DFT results

| Crystal | Symmetry | System | Theory | Remark | Result |
|---|---|---|---|---|---|
| Ba$_2$O$_6$SnTi | P4/mmm, #123 | -2% biaxial strain in the (001) plane | SevenNet-l3i5 (machine-learned potential) | - | energy relative to the unstrained structure 11.17 meV atom⁻¹; mean in-plane stress (negative in compression) -6.681 GPa |
| manganese(II) telluride | P6$_3$/mmc, #194 | - | WC | - | magnetization M 0.94 μB per atom |
| gallium bismide | P4/mmm, #123 | on the lattice of GaSb | DFT-PBE | - | bulk modulus 65 GPa |
| FeMnNiPt | Pmm2, #25 | - | DFT-PBEsol | doubtful: it includes the strain energy of another functional's geometry | heat of formation -0.07 eV/atom |